1. 4H-silicon carbide, Zr substitutional on Si, 4H, Si(k) site, neutral charge state: r2SCAN + T-matrix (remark: not checked against measurements) resonance frequency for phonon scattering 4.3 THz